First-principles data

| crystal | case | functional | remark | result |
|---|---|---|---|---|
| substitutional Ta on one Si site 1.4 Å below the Si-terminated NiSi₂(111) surface | - | r2SCAN+rVV10 on rescaled rev-vdW-DF2 geometries | the same calculation in rev-vdW-DF2 missed its lab check on pure metals | E_f(Ta_Si) with respect to solid Ta and Si 1.23 eV; segregation energy relative to the equivalent site 4.6 Å below the surface (negative if this site is favored) 0.22 eV |
| Ge in place of one Al atom 2.1 Å below the Al/Ru-terminated RuAl(110) surface | - | BEEF-vdW on rescaled rev-vdW-DF2 geometries | the same calculation in rev-vdW-DF2 missed its lab check on pure metals | E_f(Ge_Al) with respect to solid Ge and Al 0.62 eV; segregation energy relative to the equivalent site 4.2 Å below the surface (negative if this site is favored) 0.04 eV |
| B in place of one Ir atom 4.6 Å below the stepped Ir(211) surface | B relaxes off the site | rev-vdW-DF2 | this method missed its lab check on pure metals | formation energy of substitutional B at the Ir site relative to BH₃(g) − 3/2 H₂(g) and Ir(s) 0.64 eV |
| single B dopant replacing a host atom 5.2 Å under the Mo(111) surface | - | rev-vdW-DF2 | this method missed its lab check on pure metals | formation energy of substitutional B at the Mo site relative to BH₃(g) − 3/2 H₂(g) and Mo(s) 1.10 eV |
| B in place of one Si atom 4.2 Å below the Si-terminated MnP-type RhSi(011) surface | axes b < a < c | r2SCAN+rVV10 on rescaled rev-vdW-DF2 geometries | the same calculation in rev-vdW-DF2 missed its lab check on pure metals | formation energy of substitutional B at the Si site relative to BH₃(g) − 3/2 H₂(g) and Si(s) 0.94 eV |
| Sb substituting for one Co atom at a depth of 0.9 Å in Co/Si-terminated CoSi(100) | Sb relaxes off the site | r2SCAN+rVV10 on rescaled rev-vdW-DF2 geometries | the same calculation in rev-vdW-DF2 missed its lab check on pure metals; the slab may have a lower magnetic state; the clean slab may be magnetic | reaction energy for substituting Sb for Co, consuming SbH₃(g) and releasing 3/2 H₂(g) and ferromagnetic Co(s) -1.41 eV |
| Pt substituting for one Al atom at a depth of 4.7 Å in Al-terminated θ-CuAl₂(001) | - | r2SCAN+rVV10 on rescaled rev-vdW-DF2 geometries | the same calculation in rev-vdW-DF2 missed its lab check on pure metals | E_f(Pt_Al) with respect to solid Pt and Al -1.09 eV |
| Hf substituting for one Al atom at a depth of 4.9 Å in Al/Sc-terminated Al₃Sc(111) | - | rev-vdW-DF2 | this method missed its lab check on pure metals | E_f(Hf_Al) with respect to solid Hf and Al 1.18 eV |
| substitutional Al on one Si site 0.4 Å below the Si-terminated ZrSi₂(021) surface | axes c < a < b | RPBE on rescaled rev-vdW-DF2 geometries | the same calculation in rev-vdW-DF2 missed its lab check on pure metals | E_f(Al_Si) with respect to solid Al and Si 0.46 eV; segregation energy relative to the equivalent site 5.3 Å below the surface (negative if this site is favored) 0.18 eV |
| substitutional carbon impurity on a host site 0.7 Å below the stepped (211) face of rhodium | C relaxes off the site | RPBE on rescaled rev-vdW-DF2 geometries | the same calculation in rev-vdW-DF2 missed its lab check on pure metals; metastable, as a structure with a displaced host atom lies lower | substitution energy E_subst with CH₄ gas minus 2 H₂ as the C source and solid Rh as the Rh sink 2.64 eV; segregation energy relative to the equivalent site 4.5 Å below the surface (negative if this site is favored) -0.91 eV |
| Si-terminated C54-TiSi₂(111) surface with one Si atom at 0.6 Å depth replaced by I | axes a < b < c, I relaxes off the site | rev-vdW-DF2 | this method missed its lab check on pure metals; the clean surface is partly reconstructed | incorporation energy of I in place of Si (I supplied by gaseous HI minus ½ H₂, displaced atom going to crystalline Si) -0.93 eV; segregation energy relative to the equivalent site 4.4 Å below the surface (negative if this site is favored) -3.33 eV |
| single Rh_Si defect 2.5 Å beneath the Si-terminated t-MoSi₂(112) surface | - | r2SCAN+rVV10 on rescaled rev-vdW-DF2 geometries | the same calculation in rev-vdW-DF2 missed its lab check on pure metals | E_f(Rh_Si) with respect to solid Rh and Si 1.72 eV; segregation energy relative to the equivalent site 4.4 Å below the surface (negative if this site is favored) -0.88 eV |
| Nb substituting for Ti in amorphous Ti₄₂C₁₇N₄₁ | mean over sites | RPBE on r2SCAN geometries | not checked against measurements; a learned potential made the glass | E_sub with μ_Nb and μ_Ti set to the bulk elements 0.92 eV |
| single Mn dopant replacing a host atom 4.1 Å under the Cu(111) surface | - | r2SCAN+rVV10 on rescaled rev-vdW-DF2 geometries | the same calculation in rev-vdW-DF2 missed its lab check on pure metals | Mn-for-Cu replacement energy relative to a single Mn atom in vacuum and solid Cu -3.36 eV |
| Al₃Ta(110) slab with one Mo atom substituted at the Ta site 1.3 Å below its Al-terminated surface | - | rev-vdW-DF2 | this method missed its lab check on pure metals | E_f(Mo_Ta) with respect to solid Mo and Ta 0.14 eV; segregation energy relative to the equivalent site 4.0 Å below the surface (negative if this site is favored) 0.14 eV |
| As in place of one Ti atom 1.3 Å below the Al-terminated Al3Ti(110) surface | As relaxes off the site | BEEF-vdW on rescaled rev-vdW-DF2 geometries | the same calculation in rev-vdW-DF2 missed its lab check on pure metals | formation energy of substitutional As at the Ti site relative to AsH₃(g) − 3/2 H₂(g) and Ti(s) 1.07 eV; segregation energy relative to the equivalent site 4.0 Å below the surface (negative if this site is favored) -0.15 eV |
| substitutional Mg on one Si site 0.4 Å below the Si-terminated NbSi₂(101̄2) surface | - | r2SCAN+rVV10 on rescaled rev-vdW-DF2 geometries | the same calculation in rev-vdW-DF2 missed its lab check on pure metals | E_f(Mg_Si) with respect to solid Mg and Si 0.62 eV; segregation energy relative to the equivalent site 4.1 Å below the surface (negative if this site is favored) -1.04 eV |
| substitutional Ga on one Si site 4.2 Å below the Si-terminated TaSi₂(101̄2) surface | - | r2SCAN+rVV10 on rescaled rev-vdW-DF2 geometries | the same calculation in rev-vdW-DF2 missed its lab check on pure metals | formation energy of substitutional Ga at the Si site relative to GaH₃(g) − 3/2 H₂(g) and Si(s) -1.07 eV |
| Cu in place of one Ni atom 4.0 Å below the ferromagnetic Ni(111) surface | - | BEEF-vdW on rescaled rev-vdW-DF2 geometries | the same calculation in rev-vdW-DF2 missed its lab check on pure metals | Cu-for-Ni substitutional energy E_subst (reference states: pure solid Cu, pure ferromagnetic solid Ni) 0.19 eV |
| one bromine atom replacing a host atom in the outermost atomic plane of the stepped (101̄5) face of ruthenium | Br relaxes off the site | BEEF-vdW on rescaled rev-vdW-DF2 geometries | the same calculation in rev-vdW-DF2 missed its lab check on pure metals | incorporation energy of Br in place of Ru (Br supplied by gaseous HBr minus ½ H₂, displaced atom going to crystalline Ru) -1.46 eV; segregation energy relative to the equivalent site 3.9 Å below the surface (negative if this site is favored) -5.74 eV |
| single F_Si defect 0.5 Å beneath the Si-terminated t-WSi₂(112) surface | F relaxes off the site | RPBE on rescaled rev-vdW-DF2 geometries | the same calculation in rev-vdW-DF2 missed its lab check on pure metals; a whole plane shifted sideways, so it may depend on the slab's size; metastable, as the impurity lies lower away from the site | incorporation energy of F in place of Si (F supplied by gaseous HF minus ½ H₂, displaced atom going to crystalline Si) 0.13 eV; segregation energy relative to the equivalent site 4.4 Å below the surface (negative if this site is favored) -3.62 eV |
| substitutional W on one Si site 5.1 Å below the Si-terminated PtSi(011) surface | axes b < a < c | BEEF-vdW on rescaled rev-vdW-DF2 geometries | the same calculation in rev-vdW-DF2 missed its lab check on pure metals | E_f(W_Si) with respect to solid W and Si 3.53 eV |
| IrSi(011) slab with one Sb atom substituted at the Ir site 0.6 Å below its Si-terminated surface | axes b < a < c, Sb relaxes off the site | r2SCAN+rVV10 on rescaled rev-vdW-DF2 geometries | the same calculation in rev-vdW-DF2 missed its lab check on pure metals; metastable, as the impurity lies lower away from the site | formation energy of substitutional Sb at the Ir site relative to SbH₃(g) − 3/2 H₂(g) and Ir(s) -0.93 eV |
| Al substituting for Ta in amorphous Ta₄N | mean over sites | PBEsol on r2SCAN geometries | not checked against measurements; a learned potential made the glass | E_sub with μ_Al and μ_Ta set to the bulk elements 0.16 eV |
| Al substituting for Ti in amorphous Ti₃₅Al₁₅N₅₀ | mean over sites | PBEsol on r2SCAN geometries | not checked against measurements; a learned potential made the glass | E_sub with μ_Al and μ_Ti set to the bulk elements 1.24 eV |
| Si substituting for one Ni atom at a depth of 3.3 Å in Ni/Si-terminated NiSi(010) | axes b < a < c | RPBE on rescaled rev-vdW-DF2 geometries | the same calculation in rev-vdW-DF2 missed its lab check on pure metals | Si-for-Ni substitutional energy E_subst (reference states: pure solid Si, pure ferromagnetic solid Ni) 2.41 eV; segregation energy relative to the equivalent site 5.0 Å below the surface (negative if this site is favored) -0.06 eV |
| Co in place of one Al atom in the top plane of the Al(111) surface | - | RPBE on rescaled rev-vdW-DF2 geometries | the same calculation in rev-vdW-DF2 missed its lab check on pure metals; a lower magnetic state may have been missed | E_sub (Co replacing Al, vs. solid Al and FM solid Co) -0.28 eV |
| single Ta dopant replacing a host atom 4.6 Å under the W(100) surface | - | r2SCAN+rVV10 on rescaled rev-vdW-DF2 geometries | the same calculation in rev-vdW-DF2 missed its lab check on pure metals | E_f(Ta_W) with respect to solid Ta and W -0.30 eV |
| Al_Si defect 0.6 Å beneath the Ni-terminated (100) surface of δ-Ni₂Si | axes b < a < c | rev-vdW-DF2 | this method missed its lab check on pure metals; the clean slab may be magnetic | E_f(Al_Si) with respect to solid Al and Si 0.33 eV |
| Mo substituting for W in amorphous W₃₉Si₂₃N₃₈ | mean over sites | r²SCAN | not checked against measurements; a learned potential made the glass | E_sub with μ_Mo and μ_W set to the bulk elements -0.38 eV |
| Sb in place of one Si atom 1.5 Å below the Si-terminated CoSi2(111) surface | - | RPBE on rescaled rev-vdW-DF2 geometries | the same calculation in rev-vdW-DF2 missed its lab check on pure metals; the thin clean slab is slightly more stable with its upper planes slid; metastable, as the impurity lies lower away from the site | formation energy of substitutional Sb at the Si site relative to SbH₃(g) − 3/2 H₂(g) and Si(s) 0.72 eV; segregation energy relative to the equivalent site 6.1 Å below the surface (negative if this site is favored) 0.00 eV |
| substitutional Ru at a lattice site 1.9 Å below the ferromagnetic Co(0001) surface | - | BEEF-vdW on rescaled rev-vdW-DF2 geometries | the same calculation in rev-vdW-DF2 missed its lab check on pure metals | Ru-for-Co substitutional energy E_subst (reference states: pure solid Ru, pure ferromagnetic solid Co) 0.79 eV; segregation energy relative to the equivalent site 4.0 Å below the surface (negative if this site is favored) 0.09 eV |